formula, space group, case, theory, remark, result
monoclinic Be2Ge2PSbAs2, Pm, "ordered, space group P1, 50% unlike pairs", DFT-r2SCAN, doubtful: a label or description may not fit the structure that was computed, theoretical electronic band gap 0.0 eV
tetragonal ZrHfCu, I4mm, -, optB86b-vdW, doubtful: it includes the strain energy of another functional's geometry, relative total energy (P4/nmm phase taken as zero) -2.49 meV per atom
orthorhombic Mo2IrCo5, Amm2, -, DFT-PBEsol, -, net spin moment 0.2 μB/atom
tetragonal Ta2Ni3, P4/nmm, -1% (001) biaxial strain, DFT-r2SCAN, -, volume per atom 13 A^3/atom
C4H8Cl2N8Zn, P21/c, at 1.5 GPa, PBEsol+D3, -, orientationally averaged effective hole mass (harmonic average) 6.060 m_e
CdScRhPt, F-43m, -, DFT-HSE06, -, theoretical electronic band gap 0.0 eV
tetragonal magnesium dicarbide, P4_2/mnm, "+1.6% (001) biaxial strain, out-of-plane dimension fixed", DFT (LDA), -, theoretical minimum direct band gap 2.751 eV
tetragonal Co8Ni, I4/mmm, -, MACE-MPA-0 (machine-learned potential), -, Hill-averaged shear modulus G_H 110.1 GPa; polycrystalline Young's modulus (Hill) 281.5 GPa; elastic stiffness constant C11 385.8 GPa; elastic stiffness constant C12 86.93 GPa; elastic stiffness constant C13 163.6 GPa; elastic stiffness constant C33 300.8 GPa
BaAl4O7, C2/c, -, DFT-PBEsol, -, volume per atom 14 A^3/atom
K3AlF6, Fm-3m, +2% biaxial strain in the (001) plane, SevenNet-l3i5 (machine-learned potential), -, E_strain 3.553 meV per atom; mean biaxial stress (tension positive) 1.638 GPa
cubic K2HfRuO6, Fm-3m, -, MACE-MPA-0 (machine-learned potential), -, Hill-averaged shear modulus G_H 82.91 GPa; polycrystalline Young's modulus (Hill) 210.2 GPa; elastic stiffness constant C11 310.4 GPa; elastic stiffness constant C12 71.01 GPa; elastic stiffness constant C44 64.60 GPa; Poisson's ratio from the Hill-averaged bulk and shear moduli 0.268
monoclinic CsAgS3, C2/c, +1% (001) biaxial strain, evGW0@r2SCAN, -, theoretical minimum direct band gap 3.526 eV